Simulation summary

K2MgPd3F12 (C2/m, no. 12) | r²SCAN | magnitude of C_Q(Mg): 4.63 MHz | position of the highest-frequency peak in the magnesium NQR spectrum: 1.37 MHz
LuZn2 (Imma, no. 74) | r²SCAN | EFG tensor eigenvalue V_zz for Lu: -8.60 ×10²¹ V/m² | EFG asymmetry parameter η at the Lu site: 0.44 | magnitude of C_Q(Lu): 726 MHz | position of the highest-frequency peak in the lutetium NQR spectrum: 152 MHz | EFG tensor eigenvalue V_zz for Zn: 5.38 ×10²¹ V/m² | EFG asymmetry parameter η at the Zn site: 0.01
Hg2PuO5 (C2/c, no. 15) | r²SCAN | mean Hg Bader volume: 21.0 Å³ | mean Pu Bader volume: 14.3 Å³ | mean O Bader volume: 13.9 Å³
Ta4AlC2 (Cmcm, no. 63) | r²SCAN | elastic constant C44: 105 GPa | elastic constant C55: 165 GPa | elastic constant C66: 193 GPa
CuAu (Pm-3m) | r²SCAN | D(E_F) with spin-orbit interaction: 0.29 per eV per atom
In2AlN3 (Cmc21, no. 36) | r²SCAN | energy above the convex hull: 12 meV per atom | crystal binding energy relative to isolated atoms: 4.39 eV atom⁻¹ | volumetric mass density: 6.08 g/cc
C6H4Cl2MnN2 (P21/c, no. 14) | r2SCAN+rVV10 | volumetric mass density: 1.78 g/cc
Mg2Ir2Si3 (C2/m, no. 12) | r²SCAN | volume per atom: 15.6 Å³/atom
Y3AlSi3 (Cmcm) | r²SCAN | elastic constant C11: 168 GPa | elastic constant C12: 52.1 GPa | elastic constant C13: 56.3 GPa | elastic constant C22: 192 GPa | elastic constant C23: 38.7 GPa | elastic constant C33: 179 GPa
molybdenum dioxide (R3m, no. 160) | r2SCAN+U+rVV10 | effective mass of holes in the a–b plane: 0.42 m0 | m_h* along c: 1.7 m0
Hf2RuSi2 (Immm, no. 71) | r²SCAN | Hf 5d PDOS at E_F (states/eV/Hf atom): 0.59 | Ru 4d PDOS at E_F (states/eV/Ru atom): 0.70 | Si 3p PDOS at E_F (states/eV/Si atom): 0.11
Mg5Rh (C2/m, no. 12) | r²SCAN | EFG tensor eigenvalue V_zz for Rh: 2.18 ×10²¹ V/m² | EFG asymmetry parameter η at the Rh site: 0.67
SnGe3Se4 (Pmn21) | r2SCAN+rVV10 | energy above the convex hull: 136 meV per atom | crystal binding energy relative to isolated atoms: 3.47 eV atom⁻¹ | volumetric mass density: 4.46 g/cc | formation enthalpy with spin-orbit coupling: -0.161 eV atom⁻¹
ordered Hf0.5Zr2.5Al (Pbam, no. 55) | r²SCAN | Bader partial charge averaged over Hf sites: 0.18 e | Bader partial charge averaged over Zr sites: 0.45 e | Bader partial charge averaged over Al sites: -1.21 e
YCrB4 (Pbam, no. 55) | r²SCAN | interband part of Im ε(ω) at a photon energy of 3 eV: 14 | interband part of Im ε(ω) at a photon energy of 5 eV: 10
K2Ir(NH3)Cl5 (Pnma, no. 62) | r²SCAN | EFG tensor eigenvalue V_zz for K: 0.87 ×10²¹ V/m² | EFG asymmetry parameter η at the K site: 0.49 | magnitude of C_Q(K): 1.28 MHz | position of the highest-frequency peak in the potassium NQR spectrum: 0.663 MHz | EFG tensor eigenvalue V_zz for N: -2.09 ×10²¹ V/m² | EFG asymmetry parameter η at the N site: 0.08
IrZn2 (P4/mmm, no. 123) | r²SCAN | ħω_p: 6.57 eV | rms Fermi velocity ⟨v_F²⟩^(1/2): 9.53 ×10⁵ m/s | ρλ: 11.2 ×10⁻¹⁶ Ω m² | ħω_p,min: 5.22 eV | maximum plasma energy ħω_p: 7.15 eV | resistivity–mean free path product along the best axis: 9.68 ×10⁻¹⁶ Ω m²
CrW3O12 (P1, no. 1) | r²SCAN | volume per atom: 12.8 Å³/atom
Sr3Ni2Ga9 (Immm) | r²SCAN | real part of the dielectric function at 633 nm: -0.60 | dielectric loss factor ε″ at 633 nm wavelength: 21
barium metatantalate (P-31m, no. 162) | GW (G0W0@r2SCAN) | theoretical band-gap energy: 6.65 eV; vs expt.: BaTa2O6 (orthorhombic): band gap 4.1 eV
Mg2AgZn6 (C2/m) | r²SCAN | resistivity × MFP, worst axis: 16.5 ×10⁻¹⁶ Ω m²
AgIn(HPO4)2 (P21/c, no. 14) | r²SCAN | Ag 4d PDOS per atom integrated over occupied states: 9.9 | occupied Ag 4d band centre relative to the VBM: -1.03 eV | In 5s PDOS per atom integrated over occupied states: 0.5 | occupied In 5s band centre relative to the VBM: -7.36 eV | In 5p PDOS per atom integrated over occupied states: 0.8 | occupied In 5p band centre relative to the VBM: -5.66 eV
pyrite-type CdS2 (Pa-3, no. 205) | r²SCAN | formation enthalpy: -0.49 eV atom⁻¹
Rb3AuGe4 (Pmmn, no. 59) | r²SCAN | elastic constant C44: 8.0 GPa | elastic constant C55: 6.0 GPa | elastic constant C66: 8.4 GPa